When Al2 Co1 Y1 (space group Cmcm) (under uniaxial strain of +1.5% in the [100] direction, other dimensions fixed) is calculated with r2SCAN+SOC, the density of states within about 0.2 eV of the Fermi level is 0.724 states/eV per atom, the energy relative to the unstrained cell is 2.217 meV/atom and the uniaxial stress, positive in tension is 2.587 GPa.